compound	space group	system	theory	remark	highest zone-center phonon frequency [cm⁻¹]
Hf3CuN4	Pm-3m	-	PET-MAD-S 1.6 (machine-learned potential)	without LO-TO splitting	532
YNi2Si2	I4/mmm	-1% biaxial strain in the (110) plane	PBEsol	without LO-TO splitting	415
Ga4As3Sb	Amm2	-	r2SCAN	without LO-TO splitting	259
BaWF6	Fm-3m	-	r2SCAN	without LO-TO splitting	633
YHBr2	P63/mmc	-2.4% biaxial strain in the (0001) plane	rVV10	without LO-TO splitting	1200
PdLaSb	F-43m	-	r2SCAN	without LO-TO splitting	143
ZrInGa2	I-4m2	-	PBEsol	without LO-TO splitting	222
L12 CoNi3	-	ε_biax = +1.6% in the (001) plane	r2SCAN	doubtful: the cells may be in different spin or electronic states, so their differences needn't come from the stated change; without LO-TO splitting	306
RhCuAl6	Cmmm	-	PBEsol	without LO-TO splitting	371
AuAg9	P4/mmm	-	EAM (force field)	without LO-TO splitting	172
AlGa4PSb4	R3m	-	r2SCAN	without LO-TO splitting	348
Ca2SF2	P-3m1	+4.5% [0001]/[1-100] shear strain	PET-OMat-S (machine-learned potential)	without LO-TO splitting	321
AgCu3Cl4	I-42m	ε_biax = -0.8% in the (001) plane	LDA	without LO-TO splitting	266
C3BrN	P21/m	at 2 GPa	PBEsol+D3	without LO-TO splitting	2273
Sn4SiGe3	Pmm2	+2.25% [001]/[100] shear strain	PBEsol	without LO-TO splitting	331
Rh2MgYGe2	P-3m1	-	HSE06	without LO-TO splitting	337